At the DFT-r2SCAN level, N-on-O substitution near the SiO2/polar GaN interfaces (6.0 Å into the amorphous SiO2 from interface 2, the N face, (000-1), of GaN against SiO2, at a site bonded to 2 Si) (remark: one site in one model; a metastable level in HSE06; includes a wider rearrangement of the stack; not converged with the cell's size; the same calculation in HSE06 missed its lab check) shows a (+2/+1) charge transition level above the VBM of GaN of 1.26 eV.